Simulation summary

As2NiV (#31), uniaxial [100] strain of +0.8% by DFT-PBE → N(E) within ~0.2 eV of EF 0.504 states/eV per atom, spin polarisation in the vicinity of the Fermi level -51.63 %, largest single-site spin moment (m_max) 1.018 Bohr magnetons
AlB2GaN4 (#156) by DFT-PBEsol → hole effective mass mh* harmonically averaged over directions 1.102 m_e